Computed values

gas-phase reaction TaF4(OtBu) → TaF4(OH) + Me2C=CH2
functional: r2SCAN-D4//PBE0-D3(BJ)
remark: not checked against measurements
reaction enthalpy at 298 K: 86.5 kJ/mol

an isolated pair of neutral Fe and Pt atoms, lowest electronic state found, relative to the separate atoms
functional: scalar-relativistic MP2
remark: not checked against measurements; lacks spin-orbit coupling, which matters here
E_int at R = 1 Å: 145.1 eV
E_int at R = 1.1 Å: 87.20 eV
E_int at R = 1.2 Å: 52.14 eV
E_int at R = 1.3 Å: 31.16 eV
E_int at R = 1.5 Å: 10.29 eV